Computed values

## La2CdAs2P2 [C222]
DFT (r2SCAN) results
formation energy: -1.05 eV per atom

## Mg8Rh5 [Fd-3m]
DFT (r2SCAN) results
formation energy: -0.34 eV per atom

## PdIn14Ge6S28 [P1]
r²SCANh results
formation energy: -0.57 eV per atom

## ZnGeMoO6 [P-421m]
hybrid DFT (HSE06) results
formation energy: -1.64 eV per atom

## Ba7Ti32TeO72 [Amm2]
DFT (r2SCAN) results
formation energy: -3.33 eV per atom

## MoHgB [Imma]
PBE0 results
formation energy: -0.09 eV per atom

## CeThO4 [R-3m]
DFT (r2SCAN) results
formation energy: -3.95 eV per atom

## Rb2Sr2Ca5 [P-3m1]
r²SCAN+rVV10 results
formation energy: 0.07 eV per atom

## Mg4Ir6PtAs6 [Im-3m]
DFT (r2SCAN) results
formation energy: -0.49 eV per atom

## Mg3V9O16 [P-4m2]
DFT (r2SCAN) results
formation energy: -2.71 eV per atom

## GdAg7TiV7O8F32 [P1]
DFT (r2SCAN) results
formation energy: -2.66 eV per atom

## CaSiF6 [Pn-3]
DFT (r2SCAN) results
formation energy: -3.77 eV per atom
measured: CaSiF6 (tetragonal): formation enthalpy = -2824 kJ/mol, or -3.659 eV/atom (298.15 K)

## MgGa2O4 [P2/c]
hybrid DFT (HSE06) results
formation energy: -2.25 eV per atom

## Li8Zr4AsN7 [P3m1]
DFT (r2SCAN) results
formation energy: -1.16 eV per atom

## SrLa2W2ReN9 [P-1]
DFT (r2SCAN) results
formation energy: -1.00 eV per atom

## pyrochlore Tm2V2O7
hybrid DFT (HSE06) results
formation energy: -3.19 eV per atom